Simulation summary

AlB2N2P(100) slab (Imm2, orthorhombic), 6.7 Å thin film / r²SCAN / E_vac − E_CBM 4.1 eV
WMo (Cmmm), (010) surface, 13.5 Å film / GGA-PBE / electronic DOS in a window of about ±0.2 eV centered on the Fermi energy 0.686 states/eV per atom